Computed values

[PBE0-D3(BJ) on r²SCAN+rVV10 geometries] amorphous phase of GeSe2, reaction Ge-Se + HBr → Ge-Br + H-Se of one molecule with one Ge-Se bond, at one 2.36 Å bond picked as typical, with the attacked Ge bonded to 4 Se, and the leaving Se to 2 Ge at an angle of 102° to the bond (remark: the same calculation in r2SCAN+rVV10 missed its lab check on reaction energies; a learned potential made the glass): reaction energy (from the free gas and the empty glass, negative if favourable) = 0.13 eV
[r²SCAN ΔSCF on r²SCAN+rVV10 geometries] bare Au(111), surface Au atom (bonded to 9 Au, and to Mo of the adsorbate; level with the adsorbate-free surface's top heavy atom; Au-Au 2.78 to 2.98 Å, Au-adsorbate Mo 2.64 Å) beside the adsorbed product of the step MoCl5 → MoCl4* + Cl*, coverage 0.86 per nm² (remark: its lab check passed, but had no case like this; the real surface's full reconstruction is left out; the product may have lower forms): core-level Au 4f7/2 binding energy (from the Fermi level, calibrated to one measured line) = 84.01 eV, core-level Au 4f7/2 binding-energy shift (relative to the substrate's own line) = 0.07 eV, initial-state part of the Au 4f7/2 shift (relative to the substrate's own line) = 0.25 eV, final-state (screening) part of the Au 4f7/2 shift (relative to the substrate's own line) = -0.18 eV
[LAK on r²SCAN geometries] amorphous In-Ga-Zn oxide (In:Ga:Zn = 1:4:1), Ga atom (bonded to 4 O; 3.96 Å from the defect) at interstitial H (charge -1; as a hydroxyl; nearest metals Ga at 2.5 Å, Ga at 2.6 Å, In at 2.8 Å, Ga at 2.8 Å and Ga at 3.6 Å) (remark: such values missed their lab check; a learned potential made the glass; metals trap two of the electrons, and in HSE06 such forms are almost never as stable as charge +1): quadrupole coupling C_Q of ⁷¹Ga = -16.3 MHz
[r²SCAN on r²SCAN+rVV10 geometries] bare Cu(100), surface Cu atom (bonded to 8 Cu, and to Cl of the adsorbate; level with the adsorbate-free surface's top heavy atom; one of 4 alike) beside the adsorbed product of the step SiH2Cl2 → SiH2Cl* + Cl*, coverage 0.99 per nm² (remark: the product may have lower forms): Bader charge of Cu (ground state) = 0.13 e, Bader charge of Cu (with the core hole, counting its charge) = 0.61 e